Calculated properties

CdZn4S4Te (010) surface (space group R3m), 8.0 Å film
functional: GGA-PBE
conduction band minimum below the vacuum level: 3.86 eV

InAlS3 (10-10) surface (space group R-3), 5.5 Å film
functional: HSE06@PBE
conduction band minimum below the vacuum level: 4.33 eV